We ran HSE06 hybrid DFT on ZrHfPt in P4/nmm, #129 and found that its bulk modulus B_0 is 153 GPa.